Simulation summary

orthorhombic ordered Ti0.5Zr0.5 (#51) by WC (remark: doubtful) → mean Fermi velocity 2.501 10⁵ m/s
hcp Ni (#194) by DFT-PBEsol (remark: doubtful) → mean Fermi velocity 1.997 10⁵ m/s
cubic Al3Ge (#221) by HSE12 (remark: doubtful) → mean Fermi velocity 12.81 10⁵ m/s
rhombohedral Ba2IrCu (#160), pressurized to 0.5 GPa by HSE03+SOC (remark: doubtful) → mean Fermi velocity 2.464 10⁵ m/s
tetragonal Nb2TiNi (#99) by DFT-PBEsol (remark: doubtful) → mean Fermi velocity 1.897 10⁵ m/s
tetragonal ordered FeSn0.5Ge0.5 (#123) by DFT-HSE06 (remark: doubtful) → mean Fermi velocity 5.802 10⁵ m/s
hexagonal AuSn (#187), using the AuAl cell parameters by DFT (LDA) (remark: doubtful) → mean Fermi velocity 9.806 10⁵ m/s
tetragonal Ti2MoNi (#123) by DFT-r2SCAN (remark: doubtful) → mean Fermi velocity 2.936 10⁵ m/s
B2 MnPd (Pm-3m), +1% biaxial strain in the (110) plane by DFT-PBEsol (remark: not the ground state; doubtful) → mean Fermi velocity 4.933 10⁵ m/s
tetragonal AuInAg2 (#99) by DFT-PBEsol (remark: doubtful) → mean Fermi velocity 10.31 10⁵ m/s
tetragonal LaYAl2 (#123) by r2SCAN+SOC (remark: doubtful) → mean Fermi velocity 4.852 10⁵ m/s
AgNi2Ga (P4/mmm) by DFT-r2SCAN (remark: doubtful) → mean Fermi velocity 3.640 10⁵ m/s
hexagonal GaAg3 (#187), using the AuAg3 cell parameters by LDA+SOC (remark: doubtful) → mean Fermi velocity 11.16 10⁵ m/s
tetragonal TaZnSi2 (#123), using the TaZnAl2 cell parameters by DFT-r2SCAN (remark: doubtful) → mean Fermi velocity 5.720 10⁵ m/s
tetragonal TiZnIn2 (#123) by DFT-HSE06 (remark: doubtful) → mean Fermi velocity 7.177 10⁵ m/s
HfPd (P4/nmm) by SOGGA (remark: doubtful) → mean Fermi velocity 2.784 10⁵ m/s